Computed values

RbSb2O5F (I41md)
functional: an optimally tuned hybrid (PBE-based)
tuned share of exact exchange at short range: 26.8 %
spread of the Wannier function that it's tuned on: 0.86 Å²